First-principles data

When near-interface O interstitial in the o-HfO2(100)/a-SiO2 stack (0.5 Å into the amorphous SiO2 from interface 1, bonded to 1 Hf + 1 O at charge +1, bonded to 1 Hf + 1 Si at charge -2) is calculated with HSE (remark: one site in one model; a metastable level; this method missed its lab check; includes rebonding), the optical (-1 → -2) transition level above the o-HfO2 VBM is 3.93 eV, the energy gained by relaxing the defect in charge state -2 from the geometry of charge state -1 is 2.39 eV and the mass-weighted displacement ΔQ between charge states -1 and -2 is 6.1 amu^½ Å.